Simulation summary

| Formula | System | Method | Remark | Result |
|---|---|---|---|---|
| low-density amorphous structure of InGaZnO<sub>4</sub> at 4.75 grams per cubic centimetre | Ga atom (bonded to 4 O at 1.83 to 1.88 Å) (the lower in coupling of 2 such), melt-quench model no. 3, without defects | r2SCAN with semicore states | such values missed their lab check; a learned potential made the glass | ⁷¹Ga quadrupolar coupling constant C_Q -10.7 MHz |
| methylated amorphous SiO2 (a model of SiOCH), with 2.8 Si-CH3 and 1.4 OH per nm², carrying the product of O-H* + Ru(dmbd)(CO)3 → O-Ru(CO)3(dmbd·H)* | reaction Ru(CO)3(dmbd·H)* + H2 → RuH(CO)3(dmbd·H)* + H* (with that H on an atom that held the fragment), slab cell with a surface area of 1.45 nm² | r2SCAN+rVV10 | one patch of a glass that a learned potential made; the slab may have a lower form | bond distance of the new H-O bond in the final state 0.97 Å; bond distance of the new Ru-H bond in the final state 1.64 Å |
| SiH<sub>2</sub>OH* dissociation to SiHOH* + H* at the (321) surface of molybdenum | - | r2SCAN+rVV10//rev-vdW-DF2 | not checked against measurements | reaction energy E<sub>rxn</sub>, non-interacting separate adsorbates -0.44 eV |
| bare Ru(0001) | Cl atom (bonded to Ga, and to Ru of the surface; one of 3 alike) of intact adsorbed GaCl3, coverage 0.99 per nm² | r2SCAN on r2SCAN+rVV10 geometries | at best metastable, as a reacted form is lower | Bader effective charge of chlorine in the ground state -0.54 e; net Bader charge of the core-ionized chlorine atom, core-hole charge included -0.01 e; adsorbate Bader electron gain in the core-hole state (overstates charge transfer) 0.61 |
| dimerized Si(100) (2×1) with a monolayer of H, one on each dimer atom | F atom (bonded to Si of the surface; one of 2 alike) of reacted SF6 (split into F4S (with no bond to the surface) and 2 × F (on Si)), 0.85 nm⁻² coverage | r2SCAN on r2SCAN+rVV10 geometries | other products may be lower | Bader effective charge of fluorine in the ground state -0.86 e; net Bader charge of the core-ionized fluorine atom, core-hole charge included -0.06 e; adsorbate Bader electron gain in the core-hole state (overstates charge transfer) 0.17; initial-state F 1s CLS range over like atoms (max − min) 0.06 eV |